First-principles data

ZrO2 (P42/nmc), interstitial Li by DD-RSH-CAM (remark: a lower state may be missing; this method missed its lab check on levels) → free-to-bound emission linewidth at 300 K (hole capture in charge state 0) 0.66 eV